DFT results

Sn4S5Se3 [Cm, monoclinic], Cm order with 54% unlike pairs; PBEsol0 (remark: doubtful: it includes the strain energy of another functional's geometry); energy relative to the Cm order with 33% unlike pairs: -3.912 meV/atom